gaseous InCl2(NiPr2), name: dichloro(diisopropylamido)indium
functional: ωB97M-V//ωB97X-D3(BJ)
remark: not checked against measurements; the ion is at best metastable
AIE: 7.59 eV

gaseous Cr(CO)5(N2), name: pentacarbonyl(dinitrogen)chromium
functional: r²SCAN-D4//ωB97X-D3(BJ)
remark: not checked against measurements
AIE: 8.38 eV
EA_ad (anion is a loosely bound fragment complex): 1.47 eV
VDE of the anionic complex of weakly interacting fragments: 2.64 eV

gaseous VCl2(OtBu), name: (tert-butoxo)dichlorovanadium
functional: ωB97M-V//ωB97X-D3(BJ)
remark: not checked against measurements
AIE: 8.37 eV

gaseous BCl2(NC4H8), name: dichloro(pyrrolidino)borane
functional: PBE0-D3(BJ)//ωB97X-D3(BJ)
remark: not checked against measurements
AIE: 8.66 eV

gaseous VCl2(NEt2), name: dichloro(diethylamido)vanadium
functional: ωB97M-V//ωB97X-D3(BJ)
remark: not checked against measurements; a structure keeps a stray imaginary mode
AIE: 8.01 eV

gaseous CuCp(N2), name: (cyclopentadienyl)(dinitrogen)copper
functional: CCSD(T)//ωB97X-D3(BJ)
remark: not checked against measurements; a structure keeps a stray imaginary mode
AIE: 7.68 eV

gaseous ScCl2(NMe3), name: dichloro(trimethylamine)scandium
functional: ωB97M-V//ωB97X-D3(BJ)
remark: not checked against measurements
AIE: 5.92 eV

gaseous MoO2Cl(thf), name: chlorodioxo(tetrahydrofuran)molybdenum
functional: ωB97M-V//ωB97X-D3(BJ)
remark: not checked against measurements
AIE: 7.10 eV